Computed values

| Crystal | Space group | System | Method | DOS near EF (about ±0.2 eV) [states/eV per atom] | Spin polarisation near the Fermi level [%] | Maximum site-projected spin moment [μB] |
|---|---|---|---|---|---|---|
| (11-20) hexagonal Co2Fe surface | P-6m2 | 3.7 Å thick film | r2SCAN | 0.702 | -67.51 | 3.083 |